Formula & Symmetry & Case & Theory & Remark & Result \\
\hline
AgBrCl & - & neutral Br vacancy in a sheet, 36-atom cell & PBEsol & - & mean density of states in a window of roughly ±0.4 eV centred on E$_F$ 0.742 states/eV per atom \\
hexagonal HfB$_2$ & - & neutral B monovacancy (VB), 24-atom supercell & PBEsol & - & mean density of states in a window of roughly ±0.4 eV centred on E$_F$ 0.240 states/eV per atom \\
Nb3S4 & P63/m & Fe substituting for Nb, 1 in 12 & PBEsol & - & mean density of states in a window of roughly ±0.4 eV centred on E$_F$ 0.405 states/eV per atom; spin polarization around the Fermi energy 0.30 %; total spin magnetic moment of the cell 2.085 μB; largest on-site spin moment 2.272 μB \\
Heusler AlRh$_2$Mn & - & - & PBEsol & - & mean density of states in a window of roughly ±0.4 eV centred on E$_F$ 0.572 states/eV per atom; spin polarization around the Fermi energy 79.19 %; largest on-site spin moment 3.351 μB; magnetocrystalline anisotropy energy (positive for an easy axis) 0.000 meV/atom; magnetocrystalline anisotropy energy density (positive for an easy axis) 0.000 MJ/m³; M$_{orb}$ for the most magnetic atomic species 0.029 μB \\
tetragonal Cr$_3$MoTi$_2$ & P4/mmm, tetragonal & - & r²SCAN & doubtful: a missing or small moment may come from starting with too little spin, or none & mean density of states in a window of roughly ±0.4 eV centred on E$_F$ 1.310 states/eV per atom \\
orthorhombic CoHf$_3$Ge$_2$ & Pnma, orthorhombic & - & OFR2 & - & mean density of states in a window of roughly ±0.4 eV centred on E$_F$ 0.618 states/eV per atom \\
tetragonal IrLaSiP & P4/nmm, tetragonal & neutral Si-on-Ir antisite (SiIr), 32-atom supercell & r²SCAN & - & mean density of states in a window of roughly ±0.4 eV centred on E$_F$ 0.327 states/eV per atom \\
YCoAl5 & P4/mmm & Fe substituting for Co, 16.7% Fe & LDA & - & mean density of states in a window of roughly ±0.4 eV centred on E$_F$ 0.322 states/eV per atom \\
monoclinic Ge$_2$Sn$_3$C$_3$ & Pm, monoclinic & - & r²SCAN & - & mean density of states in a window of roughly ±0.4 eV centred on E$_F$ 0.060 states/eV per atom \\
tetragonal AgTi$_2$ZrN & P4/mmm, tetragonal & - & rev-vdW-DF2 & - & mean density of states in a window of roughly ±0.4 eV centred on E$_F$ 0.821 states/eV per atom \\
TiSnPt2Se8 & P3m1 & Al substituting for Sn, 1 in 4 & rVV10 & - & mean density of states in a window of roughly ±0.4 eV centred on E$_F$ 0.326 states/eV per atom \\
orthorhombic CuPt$_5$ & Cmmm, orthorhombic & neutral Pt monovacancy (VPt) (site 1 of 3), 36-atom supercell & vdW-DF-C09 & - & mean density of states in a window of roughly ±0.4 eV centred on E$_F$ 1.128 states/eV per atom \\